Simulation summary

Fe substituting for Ga near the SiO2/GaN interfaces on both polar faces, Ga-face GaN(0001)/SiO2, interface no. 1, 3.2 Å on the GaN side
functional: DFT-r2SCAN
remark: one site in one model; one charge is only metastable
+1/0 trap level above the GaN valence band edge: -0.09 eV

O vacancy decorated with 2 H atoms in the interfacial region of Al2O3 on GaN(0001), 2.7 Å inside the a-Al2O3 layer, measured from interface 1 with the Ga-face (0001) of GaN
functional: DFT-HSE06
remark: one site in one model; a metastable level; the passivant doesn't stay bonded at the defect; the defect moves or rebonds away from this site; this method missed its lab check
+3/+2 trap level above the GaN valence band edge: 0.17 eV